Computed values

Crystal & Symmetry & System & Method & Ionisation energy [eV] \\
\hline
(001)-oriented CoGeS surface & Pbca & spin-paired calculation & DFT-r2SCAN & 5.4 \\
wollastonite (CaSiO3) & P-1 & (001) surface & DFT-r2SCAN & 6.1 \\
(110)-oriented HfO5Y2 surface & Cmcm & - & DFT-r2SCAN & 5.8 \\
(110)-oriented Ac3O6Tl surface & Cmc21 & - & DFT-r2SCAN & 4.8 \\